Simulation summary

Co (cobalt metal) in P6$_3$/mmc, free-standing 0.79 nm thick (0001) film, slab of 4 atomic layers, ordered Cl adlayer (9.6 atoms/nm²) on the top surface; RPBE on rescaled PBEsol geometries (remark: a lower magnetic state may have been missed); max. site magnetic moment: 1.78 μ_B; lowest signed atom-resolved magnetic moment (positive along the largest moment): 0.06 μ_B; sum of local magnetic moments per 9-atom cell: 13.85 μ_B
NiGa in Pm$\bar{3}$m, cleavage on the (100) plane, cleavage between adjacent Ga and Ni planes spaced 1.44 Å apart; DFT-r2SCAN (remark: r2SCAN probably overstates the clean faces' magnetism); largest magnetic moment on any atom after rigid separation by 2.6 Å: 0.38 μ_B; largest magnetic moment on any atom after rigid separation by 3.6 Å: 0.42 μ_B; maximum atomic moment m$_{max}$ in the large-separation limit of rigid cleavage: 0.42 μ_B